Computed values

r2SCAN molecular dynamics run on fluorinated monoclinic HfO₂(1̄11) surface with 18.3 F atoms per nm², recoil ejection of O from the surface, 1.31 nm² slab at 0 K, O launched at 18.95 eV along the outward normal from 2.94 Å below the top atom, 4 bonds to substrate Hf, single run finished: kinetic energy of the O along the normal (at 48.35 fs) = 0.90 eV, kinetic energy of the O along the normal (at 66.13 fs) = 0.49 eV, kinetic energy of the O along the normal (at 89.08 fs) = 0.34 eV, kinetic energy of the O along the normal (at 115.1 fs) = 0.30 eV, kinetic energy of the O along the normal (at 142.24 fs) = 0.28 eV